When Fr2KInF6 [Fm-3m] is calculated with DFT (r2SCAN), the electric field gradient (EFG) V<sub>zz</sub> at francium nuclei is 0.00 ×10²¹ V/m², the electric field gradient (EFG) V<sub>zz</sub> at potassium nuclei is 0.00 ×10²¹ V/m², the electric field gradient (EFG) V<sub>zz</sub> at indium nuclei is 0.00 ×10²¹ V/m², the electric field gradient (EFG) V<sub>zz</sub> at fluorine nuclei is 6.80 ×10²¹ V/m² and the η<sub>Q</sub>(F) is 0.00. We ran DFT (r2SCAN) on La<sub>2</sub>AgAl<sub>3</sub> [P6<sub>3</sub>/mmc] and found that its electric field gradient (EFG) V<sub>zz</sub> at lanthanum nuclei is 15.7 ×10²¹ V/m², its η<sub>Q</sub>(La) is 0.00, its modulus of the lanthanum nuclear quadrupole coupling e²Qq/h is 78.1 MHz, its highest nuclear quadrupole resonance frequency of lanthanum is 16.7 MHz, its electric field gradient (EFG) V<sub>zz</sub> at silver nuclei is -0.16 ×10²¹ V/m² and its η<sub>Q</sub>(Ag) is 0.00. We ran DFT (r2SCAN) on Mg<sub>8</sub>PdIn<sub>2</sub> [Immm] and found that its electric field gradient (EFG) V<sub>zz</sub> at palladium nuclei is 3.49 ×10²¹ V/m², its η<sub>Q</sub>(Pd) is 0.64, its modulus of the palladium nuclear quadrupole coupling e²Qq/h is 55.8 MHz, its highest nuclear quadrupole resonance frequency of palladium is 15.7 MHz, its electric field gradient (EFG) V<sub>zz</sub> at indium nuclei is -3.91 ×10²¹ V/m² and its η<sub>Q</sub>(In) is 0.07. When ZrNb<sub>2</sub>AlB<sub>8</sub> [P6/mmm] is calculated with DFT (r2SCAN), the electric field gradient (EFG) V<sub>zz</sub> at zirconium nuclei is 4.45 ×10²¹ V/m², the η<sub>Q</sub>(Zr) is 0.00, the modulus of the zirconium nuclear quadrupole coupling e²Qq/h is 18.9 MHz, the highest nuclear quadrupole resonance frequency of zirconium is 5.68 MHz, the electric field gradient (EFG) V<sub>zz</sub> at niobium nuclei is 3.16 ×10²¹ V/m² and the η<sub>Q</sub>(Nb) is 0.00. When CeCuGe [P6<sub>3</sub>/mmc] is calculated with DFT (r2SCAN), the electric field gradient (EFG) V<sub>zz</sub> at copper nuclei is 8.02 ×10²¹ V/m², the η<sub>Q</sub>(Cu) is 0.00, the modulus of the copper nuclear quadrupole coupling e²Qq/h is 42.7 MHz, the highest nuclear quadrupole resonance frequency of copper is 21.3 MHz, the electric field gradient (EFG) V<sub>zz</sub> at germanium nuclei is -2.23 ×10²¹ V/m² and the η<sub>Q</sub>(Ge) is 0.00. When NaYMgWO<sub>6</sub> [P2<sub>1</sub>] is calculated with DFT (r2SCAN), the electric field gradient (EFG) V<sub>zz</sub> at magnesium nuclei is 0.23 ×10²¹ V/m², the η<sub>Q</sub>(Mg) is 0.82, the modulus of the magnesium nuclear quadrupole coupling e²Qq/h is 1.12 MHz, the highest nuclear quadrupole resonance frequency of magnesium is 0.305 MHz, the electric field gradient (EFG) V<sub>zz</sub> at tungsten nuclei is 6.75 ×10²¹ V/m² and the η<sub>Q</sub>(W) is 0.65. When Gd3Pt4 [R-3] is calculated with DFT (r2SCAN), the electric field gradient (EFG) V<sub>zz</sub> at gadolinium nuclei is -5.86 ×10²¹ V/m², the η<sub>Q</sub>(Gd) is 0.51, the modulus of the gadolinium nuclear quadrupole coupling e²Qq/h is 180 MHz and the highest nuclear quadrupole resonance frequency of gadolinium is 93.8 MHz. We ran DFT (r2SCAN) on Sr<sub>2</sub>AgBiO<sub>6</sub> [P2<sub>1</sub>/c] and found that its electric field gradient (EFG) V<sub>zz</sub> at bismuth nuclei is -40.2 ×10²¹ V/m², its η<sub>Q</sub>(Bi) is 0.10, its modulus of the bismuth nuclear quadrupole coupling e²Qq/h is 410 MHz and its highest nuclear quadrupole resonance frequency of bismuth is 68.3 MHz. We ran r2SCAN+rVV10 on C<sub>14</sub>H<sub>20</sub>BN [P2<sub>1</sub>/m] and found that its electric field gradient (EFG) V<sub>zz</sub> at boron nuclei is 2.06 ×10²¹ V/m², its η<sub>Q</sub>(B) is 0.11, its modulus of the boron nuclear quadrupole coupling e²Qq/h is 2.02 MHz, its highest nuclear quadrupole resonance frequency of boron is 1.01 MHz, its electric field gradient (EFG) V<sub>zz</sub> at nitrogen nuclei is -4.67 ×10²¹ V/m² and its η<sub>Q</sub>(N) is 0.03. We ran DFT (r2SCAN) on Zr<sub>2</sub>WRu<sub>5</sub>B<sub>2</sub> [P4/mbm] and found that its electric field gradient (EFG) V<sub>zz</sub> at zirconium nuclei is -2.98 ×10²¹ V/m², its η<sub>Q</sub>(Zr) is 0.31, its modulus of the zirconium nuclear quadrupole coupling e²Qq/h is 12.7 MHz, its highest nuclear quadrupole resonance frequency of zirconium is 3.73 MHz, its electric field gradient (EFG) V<sub>zz</sub> at tungsten nuclei is -1.62 ×10²¹ V/m² and its η<sub>Q</sub>(W) is 0.00. We ran r2SCAN+U on Ra<sub>2</sub>La<sub>2</sub>Cu<sub>2</sub>Ti<sub>2</sub>O<sub>11</sub> [P4/mmm] and found that its electric field gradient (EFG) V<sub>zz</sub> at titanium nuclei is -4.68 ×10²¹ V/m², its η<sub>Q</sub>(Ti) is 0.00, its modulus of the titanium nuclear quadrupole coupling e²Qq/h is 28.0 MHz and its highest nuclear quadrupole resonance frequency of titanium is 5.99 MHz. When YTa<sub>2</sub>Fe<sub>2</sub> [I4/mmm] is calculated with DFT (r2SCAN), the electric field gradient (EFG) V<sub>zz</sub> at yttrium nuclei is 3.14 ×10²¹ V/m², the η<sub>Q</sub>(Y) is 0.00, the electric field gradient (EFG) V<sub>zz</sub> at tantalum nuclei is 23.7 ×10²¹ V/m², the η<sub>Q</sub>(Ta) is 0.00, the modulus of the tantalum nuclear quadrupole coupling e²Qq/h is 1814 MHz and the highest nuclear quadrupole resonance frequency of tantalum is 389 MHz. We ran DFT (r2SCAN) on Ba<sub>4</sub>Au<sub>2</sub>In [Cmmm] and found that its electric field gradient (EFG) V<sub>zz</sub> at indium nuclei is 8.89 ×10²¹ V/m², its η<sub>Q</sub>(In) is 0.20, its modulus of the indium nuclear quadrupole coupling e²Qq/h is 166 MHz and its highest nuclear quadrupole resonance frequency of indium is 27.6 MHz. We ran r2SCAN+rVV10 on CsYVS<sub>4</sub> [P2<sub>1</sub>/m] and found that its electric field gradient (EFG) V<sub>zz</sub> at cesium nuclei is -6.44 ×10²¹ V/m², its η<sub>Q</sub>(Cs) is 0.59, its modulus of the cesium nuclear quadrupole coupling e²Qq/h is 0.534 MHz, its highest nuclear quadrupole resonance frequency of cesium is 0.110 MHz, its electric field gradient (EFG) V<sub>zz</sub> at yttrium nuclei is -6.06 ×10²¹ V/m² and its η<sub>Q</sub>(Y) is 0.94. We ran DFT (r2SCAN) on NbIn<sub>2</sub> [P4/mmm] and found that its electric field gradient (EFG) V<sub>zz</sub> at niobium nuclei is 3.53 ×10²¹ V/m², its η<sub>Q</sub>(Nb) is 0.00, its modulus of the niobium nuclear quadrupole coupling e²Qq/h is 27.3 MHz, its highest nuclear quadrupole resonance frequency of niobium is 4.56 MHz, its electric field gradient (EFG) V<sub>zz</sub> at indium nuclei is -11.1 ×10²¹ V/m² and its η<sub>Q</sub>(In) is 0.00. We ran DFT (r2SCAN) on YMnInS3 [Pnma] and found that its electric field gradient (EFG) V<sub>zz</sub> at indium nuclei is -10.3 ×10²¹ V/m², its η<sub>Q</sub>(In) is 0.20, its modulus of the indium nuclear quadrupole coupling e²Qq/h is 192 MHz and its highest nuclear quadrupole resonance frequency of indium is 32.0 MHz. When chalcopyrite BeSnP<sub>2</sub> is calculated with DFT (r2SCAN), the electric field gradient (EFG) V<sub>zz</sub> at beryllium nuclei is -0.059 ×10²¹ V/m², the η<sub>Q</sub>(Be) is 0.00, the modulus of the beryllium nuclear quadrupole coupling e²Qq/h is 0.076 MHz, the highest nuclear quadrupole resonance frequency of beryllium is 0.038 MHz, the electric field gradient (EFG) V<sub>zz</sub> at tin nuclei is 1.45 ×10²¹ V/m² and the η<sub>Q</sub>(Sn) is 0.00. We ran DFT (r2SCAN) on Sc2MgZn3 [P4/mmm] and found that its electric field gradient (EFG) V<sub>zz</sub> at scandium nuclei is 0.31 ×10²¹ V/m², its η<sub>Q</sub>(Sc) is 0.00, its modulus of the scandium nuclear quadrupole coupling e²Qq/h is 1.64 MHz, its highest nuclear quadrupole resonance frequency of scandium is 0.352 MHz, its electric field gradient (EFG) V<sub>zz</sub> at magnesium nuclei is -0.76 ×10²¹ V/m² and its η<sub>Q</sub>(Mg) is 0.00. We ran DFT (r2SCAN) on CuAu-type LiBi and found that its electric field gradient (EFG) V<sub>zz</sub> at lithium nuclei is -0.01 ×10²¹ V/m², its electric field gradient (EFG) V<sub>zz</sub> at bismuth nuclei is -53.7 ×10²¹ V/m², its η<sub>Q</sub>(Bi) is 0.00, its modulus of the bismuth nuclear quadrupole coupling e²Qq/h is 548 MHz and its highest nuclear quadrupole resonance frequency of bismuth is 91.4 MHz. When Ca4P6N12S [I-43m] is calculated with DFT (r2SCAN), the electric field gradient (EFG) V<sub>zz</sub> at nitrogen nuclei is 5.84 ×10²¹ V/m², the η<sub>Q</sub>(N) is 0.25, the modulus of the nitrogen nuclear quadrupole coupling e²Qq/h is 2.89 MHz, the highest nuclear quadrupole resonance frequency of nitrogen is 2.34 MHz and the electric field gradient (EFG) V<sub>zz</sub> at sulfur nuclei is 0.00 ×10²¹ V/m². We ran DFT (r2SCAN) on BaC2O2N2 [R-3c] and found that its electric field gradient (EFG) V<sub>zz</sub> at carbon nuclei is 3.12 ×10²¹ V/m², its η<sub>Q</sub>(C) is 0.16, its electric field gradient (EFG) V<sub>zz</sub> at oxygen nuclei is 11.9 ×10²¹ V/m², its η<sub>Q</sub>(O) is 0.98, its modulus of the oxygen nuclear quadrupole coupling e²Qq/h is 7.35 MHz and its highest nuclear quadrupole resonance frequency of oxygen is 1.95 MHz. We ran DFT (r2SCAN) on ScW<sub>3</sub>B<sub>4</sub> [Pmm2] and found that its electric field gradient (EFG) V<sub>zz</sub> at scandium nuclei is -0.19 ×10²¹ V/m², its η<sub>Q</sub>(Sc) is 0.34, its modulus of the scandium nuclear quadrupole coupling e²Qq/h is 0.991 MHz and its highest nuclear quadrupole resonance frequency of scandium is 0.210 MHz. When Rb4Au2SbP [Amm2] is calculated with r2SCAN+rVV10, the electric field gradient (EFG) V<sub>zz</sub> at antimony nuclei is -14.2 ×10²¹ V/m², the η<sub>Q</sub>(Sb) is 0.35, the modulus of the antimony nuclear quadrupole coupling e²Qq/h is 186 MHz, the highest nuclear quadrupole resonance frequency of antimony is 54.5 MHz, the electric field gradient (EFG) V<sub>zz</sub> at phosphorus nuclei is -3.43 ×10²¹ V/m² and the η<sub>Q</sub>(P) is 0.09. We ran DFT (r2SCAN) on ScZr2GaC [P4/mmm] and found that its electric field gradient (EFG) V<sub>zz</sub> at carbon nuclei is 0.52 ×10²¹ V/m² and its η<sub>Q</sub>(C) is 0.00. When RbClO<sub>2</sub> [Cmcm] is calculated with DFT (r2SCAN), the electric field gradient (EFG) V<sub>zz</sub> at rubidium nuclei is 2.04 ×10²¹ V/m², the η<sub>Q</sub>(Rb) is 0.87, the modulus of the rubidium nuclear quadrupole coupling e²Qq/h is 6.60 MHz, the highest nuclear quadrupole resonance frequency of rubidium is 3.69 MHz, the electric field gradient (EFG) V<sub>zz</sub> at chlorine nuclei is -49.5 ×10²¹ V/m² and the η<sub>Q</sub>(Cl) is 0.49. We ran DFT (r2SCAN) on TiPd<sub>6</sub>Tl [P4/mmm] and found that its electric field gradient (EFG) V<sub>zz</sub> at titanium nuclei is -0.09 ×10²¹ V/m², its η<sub>Q</sub>(Ti) is 0.00, its modulus of the titanium nuclear quadrupole coupling e²Qq/h is 0.537 MHz, its highest nuclear quadrupole resonance frequency of titanium is 0.115 MHz, its electric field gradient (EFG) V<sub>zz</sub> at thallium nuclei is 6.22 ×10²¹ V/m² and its η<sub>Q</sub>(Tl) is 0.00. We ran DFT (r2SCAN) on Pd<sub>2</sub>GaAl<sub>4</sub> [R-3m] and found that its electric field gradient (EFG) V<sub>zz</sub> at palladium nuclei is -5.64 ×10²¹ V/m², its η<sub>Q</sub>(Pd) is 0.00, its modulus of the palladium nuclear quadrupole coupling e²Qq/h is 90.0 MHz, its highest nuclear quadrupole resonance frequency of palladium is 27.0 MHz, its electric field gradient (EFG) V<sub>zz</sub> at gallium nuclei is -11.2 ×10²¹ V/m² and its η<sub>Q</sub>(Ga) is 0.00. When Pa<sub>3</sub>B<sub>2</sub>C<sub>4</sub> [Immm] is calculated with DFT (r2SCAN), the electric field gradient (EFG) V<sub>zz</sub> at boron nuclei is 1.31 ×10²¹ V/m², the η<sub>Q</sub>(B) is 0.23, the modulus of the boron nuclear quadrupole coupling e²Qq/h is 1.29 MHz, the highest nuclear quadrupole resonance frequency of boron is 0.648 MHz, the electric field gradient (EFG) V<sub>zz</sub> at carbon nuclei is -1.03 ×10²¹ V/m² and the η<sub>Q</sub>(C) is 0.43. When Ca<sub>2</sub>Ir<sub>2</sub>Zn<sub>3</sub> [C2/m] is calculated with DFT (r2SCAN), the electric field gradient (EFG) V<sub>zz</sub> at calcium nuclei is -3.99 ×10²¹ V/m², the η<sub>Q</sub>(Ca) is 0.60, the modulus of the calcium nuclear quadrupole coupling e²Qq/h is 3.94 MHz and the highest nuclear quadrupole resonance frequency of calcium is 0.811 MHz. When Ca<sub>2</sub>PdPt<sub>3</sub>Sn<sub>4</sub> [P-4m2] is calculated with DFT (r2SCAN), the electric field gradient (EFG) V<sub>zz</sub> at calcium nuclei is 0.59 ×10²¹ V/m², the η<sub>Q</sub>(Ca) is 0.43, the modulus of the calcium nuclear quadrupole coupling e²Qq/h is 0.578 MHz, the highest nuclear quadrupole resonance frequency of calcium is 0.121 MHz, the electric field gradient (EFG) V<sub>zz</sub> at palladium nuclei is 4.37 ×10²¹ V/m² and the η<sub>Q</sub>(Pd) is 0.00. We ran DFT (r2SCAN) on Y<sub>2</sub>Pd<sub>2</sub>In [Cmmm] and found that its electric field gradient (EFG) V<sub>zz</sub> at yttrium nuclei is 1.91 ×10²¹ V/m², its η<sub>Q</sub>(Y) is 0.62, its electric field gradient (EFG) V<sub>zz</sub> at palladium nuclei is -14.6 ×10²¹ V/m², its η<sub>Q</sub>(Pd) is 0.88, its modulus of the palladium nuclear quadrupole coupling e²Qq/h is 233 MHz and its highest nuclear quadrupole resonance frequency of palladium is 62.8 MHz. We ran r2SCAN+rVV10 on Sr<sub>2</sub>PdCuSb<sub>2</sub> [P-6m2] and found that its electric field gradient (EFG) V<sub>zz</sub> at strontium nuclei is -1.23 ×10²¹ V/m², its η<sub>Q</sub>(Sr) is 0.00, its modulus of the strontium nuclear quadrupole coupling e²Qq/h is 9.06 MHz, its highest nuclear quadrupole resonance frequency of strontium is 1.51 MHz, its electric field gradient (EFG) V<sub>zz</sub> at palladium nuclei is 5.05 ×10²¹ V/m² and its η<sub>Q</sub>(Pd) is 0.00.